{"formula": "GaIn₂Ir₂NiTi₃", "sg": "Amm2, orthorhombic", "xc": "r2SCAN", "mean Ti Bader volume [Å³]": 10.2, "mean Ni Bader volume [Å³]": 14.6, "mean Ir Bader volume [Å³]": 23.3, "mean In Bader volume [Å³]": 18.3, "mean Ga Bader volume [Å³]": 14.3}
{"formula": "Ca2PdAg6", "sg": "C2/m", "xc": "r2SCAN", "mean Ca Bader volume [Å³]": 14.1, "mean Pd Bader volume [Å³]": 24.4, "mean Ag Bader volume [Å³]": 21.4}
{"formula": "PtSc₃C", "sg": "Pm3̄m, cubic", "xc": "r2SCAN", "mean Sc Bader volume [Å³]": 11.0, "mean Pt Bader volume [Å³]": 37.6, "mean C Bader volume [Å³]": 16.2}
{"formula": "In₂Pd₈Te", "sg": "P4/mmm, tetragonal", "xc": "r2SCAN", "mean Pd Bader volume [Å³]": 17.0, "mean In Bader volume [Å³]": 14.7, "mean Te Bader volume [Å³]": 20.4}
{"formula": "Zn₅Pr", "sg": "P6/mmm, hexagonal", "xc": "r2SCAN", "mean Pr Bader volume [Å³]": 21.6, "mean Zn Bader volume [Å³]": 16.6}
{"formula": "Remeika phase Sn₁₃Ir₄Nd₃", "sg": "Pm3̄n, cubic", "xc": "r2SCAN", "mean Nd Bader volume [Å³]": 20.6, "mean Ir Bader volume [Å³]": 23.7, "mean Sn Bader volume [Å³]": 23.7}
{"formula": "Eu2In", "sg": "Pnma", "xc": "r2SCAN", "mean Eu Bader volume [Å³]": 26.4, "mean In Bader volume [Å³]": 48.7}
{"formula": "RhMnBaAs₂", "sg": "I4̄m2, tetragonal", "xc": "r2SCAN", "mean Ba Bader volume [Å³]": 26.4, "mean Mn Bader volume [Å³]": 12.6, "mean Rh Bader volume [Å³]": 20.1, "mean As Bader volume [Å³]": 25.0}
{"formula": "Bi₂Zn₂Sr", "sg": "Fmmm, orthorhombic", "xc": "r²SCAN+rVV10", "mean Sr Bader volume [Å³]": 21.8, "mean Zn Bader volume [Å³]": 20.7, "mean Bi Bader volume [Å³]": 35.5}
{"formula": "ZnCuRh₂Sc₄", "sg": "R3̄m, rhombohedral", "xc": "r2SCAN", "mean Sc Bader volume [Å³]": 10.9, "mean Rh Bader volume [Å³]": 26.8, "mean Cu Bader volume [Å³]": 19.6, "mean Zn Bader volume [Å³]": 20.0}
{"formula": "AlGa₂Ir₂NiV₃", "sg": "Amm2, orthorhombic", "xc": "r2SCAN", "mean V Bader volume [Å³]": 10.1, "mean Ni Bader volume [Å³]": 16.1, "mean Ir Bader volume [Å³]": 21.3, "mean Ga Bader volume [Å³]": 13.4, "mean Al Bader volume [Å³]": 6.7}
{"formula": "Mo₅N₆", "sg": "P6₃/mcm, hexagonal", "xc": "r2SCAN", "mean Mo Bader volume [Å³]": 10.8, "mean N Bader volume [Å³]": 10.1}
{"formula": "Pt₂PdV", "sg": "P4/mmm, tetragonal", "xc": "r2SCAN", "mean V Bader volume [Å³]": 9.5, "mean Pd Bader volume [Å³]": 14.7, "mean Pt Bader volume [Å³]": 17.3}
{"formula": "Sc12Co6In", "sg": "Im-3", "xc": "r2SCAN", "mean Sc Bader volume [Å³]": 13.9, "mean Co Bader volume [Å³]": 24.2, "mean In Bader volume [Å³]": 42.0}
{"formula": "YNaSe₂", "sg": "R3̄m, rhombohedral", "xc": "r²SCAN+rVV10", "mean Na Bader volume [Å³]": 9.5, "mean Y Bader volume [Å³]": 15.1, "mean Se Bader volume [Å³]": 38.1}
{"formula": "GaIr₂Mg₃Y₃", "sg": "P6̄2m, hexagonal", "xc": "r2SCAN", "mean Y Bader volume [Å³]": 16.4, "mean Mg Bader volume [Å³]": 7.1, "mean Ir Bader volume [Å³]": 39.2, "mean Ga Bader volume [Å³]": 40.6}
{"formula": "InHg₂Li₈", "sg": "R3̄m, rhombohedral", "xc": "r2SCAN", "mean Li Bader volume [Å³]": 4.0, "mean Hg Bader volume [Å³]": 51.4, "mean In Bader volume [Å³]": 60.3}
{"formula": "Ba₂CeC₃O₉F", "sg": "P2₁/m, monoclinic", "xc": "r²SCAN+U", "mean Ba Bader volume [Å³]": 23.4, "mean Ce Bader volume [Å³]": 16.9, "mean C Bader volume [Å³]": 3.2, "mean O Bader volume [Å³]": 14.2, "mean F Bader volume [Å³]": 14.7}
{"formula": "Th₃CeS₈", "sg": "I4/mmm, tetragonal", "xc": "r2SCAN", "mean Ce Bader volume [Å³]": 18.5, "mean Th Bader volume [Å³]": 20.2, "mean S Bader volume [Å³]": 26.9}
{"formula": "VNb₂S₄", "sg": "C2/m, monoclinic", "xc": "r2SCAN", "mean Nb Bader volume [Å³]": 13.1, "mean V Bader volume [Å³]": 10.2, "mean S Bader volume [Å³]": 21.3}
{"formula": "strontium hexafluoroarsenate", "sg": "Pm3̄m, cubic", "xc": "r2SCAN", "mean Sr Bader volume [Å³]": 21.0, "mean As Bader volume [Å³]": 5.0, "mean F Bader volume [Å³]": 15.1}
{"formula": "Sn₆Cu₄Zr₃", "sg": "I4/mmm, tetragonal", "xc": "r2SCAN", "mean Zr Bader volume [Å³]": 16.8, "mean Cu Bader volume [Å³]": 14.9, "mean Sn Bader volume [Å³]": 24.1}
{"formula": "C5H4LiNO3S", "sg": "P-1", "xc": "r²SCAN+rVV10", "mean Li Bader volume [Å³]": 3.1, "mean C Bader volume [Å³]": 10.4, "mean O Bader volume [Å³]": 18.3, "mean N Bader volume [Å³]": 16.2, "mean H Bader volume [Å³]": 6.3, "mean S Bader volume [Å³]": 5.0}
{"formula": "In4CrCl6", "sg": "P4/mnc", "xc": "r²SCAN+U+rVV10", "mean In Bader volume [Å³]": 27.5, "mean Cr Bader volume [Å³]": 11.2, "mean Cl Bader volume [Å³]": 29.1}
{"formula": "Ga₅Ir₃Ca₂", "sg": "Ibam, orthorhombic", "xc": "r2SCAN", "mean Ca Bader volume [Å³]": 13.1, "mean Ir Bader volume [Å³]": 24.5, "mean Ga Bader volume [Å³]": 16.1}
{"formula": "CuAgBr₃", "sg": "C2/c, monoclinic", "xc": "r²SCAN+U+rVV10", "mean Ag Bader volume [Å³]": 18.3, "mean Cu Bader volume [Å³]": 15.0, "mean Br Bader volume [Å³]": 31.0}
{"formula": "AlInMnS₄", "sg": "I4̄, tetragonal", "xc": "r2SCAN", "mean Mn Bader volume [Å³]": 14.2, "mean In Bader volume [Å³]": 18.6, "mean Al Bader volume [Å³]": 5.3, "mean S Bader volume [Å³]": 31.1}
{"formula": "ZnAu₆Ge", "sg": "I4/mmm, tetragonal", "xc": "r2SCAN", "mean Au Bader volume [Å³]": 18.9, "mean Zn Bader volume [Å³]": 11.9, "mean Ge Bader volume [Å³]": 14.9}
{"formula": "MnNiRhSn", "sg": "I-4m2", "xc": "r2SCAN", "mean Mn Bader volume [Å³]": 11.1, "mean Ni Bader volume [Å³]": 13.1, "mean Rh Bader volume [Å³]": 17.9, "mean Sn Bader volume [Å³]": 16.3}
{"formula": "Mn3Ti3Te2O16", "sg": "Cm", "xc": "r²SCAN+U", "mean Mn Bader volume [Å³]": 9.0, "mean Ti Bader volume [Å³]": 7.0, "mean Te Bader volume [Å³]": 8.6, "mean O Bader volume [Å³]": 14.1}
{"formula": "InY₃Ge", "sg": "Fmm2, orthorhombic", "xc": "r2SCAN", "mean Y Bader volume [Å³]": 18.7, "mean In Bader volume [Å³]": 40.2, "mean Ge Bader volume [Å³]": 35.7}
{"formula": "CaMgPt2Ge2", "sg": "P-3m1", "xc": "r2SCAN", "mean Ca Bader volume [Å³]": 13.9, "mean Mg Bader volume [Å³]": 5.4, "mean Pt Bader volume [Å³]": 27.5, "mean Ge Bader volume [Å³]": 19.3}